First-principles data

SnGe (P-6m2), +1.5% uniaxial strain along [0001] / HISS / calculated bandgap: 0.00 eV
Ba2ZnO3 (C2/c) / r2SCAN+D3(BJ) / average electronic part of the relative permittivity: 4.017 / mean long-wavelength refractive index: 2.004
RbKAlF5 (Pmmm), +3% shear strain between [010] and [100] / DD-RSH-CAM+SOC / calculated minimum direct band gap: 13.51 eV
In7NAs6 (R3m) / PET-OMat-S (machine-learned potential) (remark: without LO-TO splitting) / highest optical phonon frequency at Γ: 473 cm-1
Cs3Ag2Br (P4/mmm) / hybrid DFT (HSE06) / calculated density: 4.225 g/cc / mean nearest-neighbor separation: 3.857 Å / lattice parameter along the a axis: 4.466 Å / c-axis length: 13.68 Å / mean distance between the bromine site and the 8 closest atoms: 3.808 Å
PtCo2Al (I-4m2) / AM05 / E_f: -0.40 eV atom⁻¹
cubic TiAl3 / DFT (r2SCAN) / K0: 117 GPa [measured: TiAl3 (tI8, I4/mmm): bulk modulus = 105.6 GPa (polycrystal, average of single-crystal constants)]
Zn2CdHgS4 (P-42m) / PET-OMat-S (machine-learned potential) / mean atomic volume: 23.2 Å^3/atom
MgHfPd2 (Fm-3m) / HSE12+SOC / calculated bandgap: 0.00 eV
SrScInO4 (Cmc21) / r2SCAN+D3(BJ)-ATM / average electronic part of the relative permittivity: 4.181 / mean long-wavelength refractive index: 2.045
B1 PbSe / rVV10 (remark: without LO-TO splitting) / highest optical phonon frequency at Γ: 41 cm-1 [measured: zone-centre TO phonon = 44 cm⁻¹ (300 K)]
ReNbB2 (Amm2) / PET-OMat-S (machine-learned potential) / E_f: -0.44 eV atom⁻¹